Computed values

Q: What does HSE06 give for a neutral native nitrogen interstitial in Mg3HfTi2N6 (C2/m, monoclinic) (supercell size: 48 atoms, reference: pure elements) (remark: doubtful: it includes the strain energy of another functional's geometry)?
A: The formation energy E_f is 3.82 eV.

Task: estimate the MACE-MPA-0 (machine-learned potential) result for FeCo3Pt4Ni6 (Pm, monoclinic).
Answer: Voigt–Reuss–Hill shear modulus 90.49 GPa, Hill-averaged Young's modulus 237.3 GPa, highest Γ-point phonon frequency of the simulation cell 266.3 cm-1, mixing energy relative to Co2Pt2Ni3 and Fe2Pt2Ni3 in the R-3m structure -6.631 meV/atom, ν (Hill average) 0.311 and polycrystalline longitudinal elastic wave velocity v_l 5.107 km/s

Task: estimate the PBEsol result for a film, in (010) orientation, of Y7Pd2S2 (approximately 15 Å thick, indexed in the unit cell of the ordered structure).
Answer: density of states within about 0.2 eV of the Fermi energy 1.096 states/eV per atom

Q: What does PBEsol give for a neutral Ga interstitial in SrAuZn2Ga (I4mm) (25-atom cell)?
A: The density of states within about 0.4 eV of the Fermi energy is 0.383 states/eV per atom.

Q: What does HSE12s give for a Hf3N(11-20) slab (R-3c, rhombohedral) (t_film = 11.0 Å)?
A: The computed electronic band gap is 0.00 eV.

Task: estimate the r²SCAN+rVV10 result for a MgZr2N(11-20) slab (R3m, rhombohedral) (t_film = 4.9 Å).
Answer: surface energy γ 1.86 J/m²

Task: estimate the PBEsol result for MgPtSn (P-62m, hexagonal).
Answer: lowest zone-centre optic mode frequency (negative when imaginary) 59.27 cm-1

Q: What does r2SCAN give for a cobalt-on-platinum substitution in Rh7Pt (Fm-3m, cubic) (substitution level 1/4) (remark: doubtful)?
A: The net μ_spin per cell is 2.728 μB.